Computed values

DFT (PBEsol) run on Al₂PAs in R3m, biaxial ε∥ = +2.4%, (0001) plane finished: static relative permittivity = 11.4
DFT (PBE) run on AlB2N3 in Imm2, +0.75% shear strain between [010] and [001] finished: static relative permittivity = 9.0
DFT (r2SCAN) run on Ba₂ZrSnO₆ in Fm3̄m, [001]–[110] shear strain: +3.6% finished: static relative permittivity = 24.5
DFT (PBE) run on RbF in Fm3̄m, at the lattice parameters of CsF (remark: doubtful) finished: static relative permittivity = 23.7; vs expt.: unstrained RbF (NaCl structure, Fm-3m): static permittivity = 6.59 (350 K)
DFT (r2SCAN) run on MgS₂ in R3̄m, initially R3̄m finished: static relative permittivity = 8.3
DFT (PBE) run on paratellurite (TeO₂), biaxial ε∥ = +1.6%, (001) plane finished: static relative permittivity = 24.8; vs expt.: unstrained TeO2 (P41212): static permittivity = 23.4 (single crystal, 298 K)
DFT (PBE) run on SrTiO₃ in Amm2, +3% [001] uniaxial strain, lateral dimensions fixed finished: static relative permittivity = 110.4; vs expt.: unstrained SrTiO3 (perovskite, Pm-3m): static permittivity = 300 (298 K)
PBE+D3(BJ) run on Sb₂SSeTe in R3m, biaxial ε∥ = +0.75%, (0001) plane (remark: doubtful) finished: static relative permittivity = 134.8
DFT (PBEsol) run on anatase TiO2 in I41/amd finished: static relative permittivity = 48.6; vs expt.: static permittivity = 30 (anatase)
DFT (PBE) run on AlN, +1.2% strain applied along the [112̄0] axis finished: static relative permittivity = 8.8; vs expt.: unstrained AlN (wurtzite, P63mc): static permittivity = 9.14 (300 K, reflectivity)
DFT (PBE) run on monoclinic HfO2 in P21/c finished: static relative permittivity = 18.7; vs expt.: static permittivity = 17 (monoclinic)
DFT (r2SCAN) run on ThTi₂O₆ in C2/c, +1% strain applied along the [010] axis finished: static relative permittivity = 34.9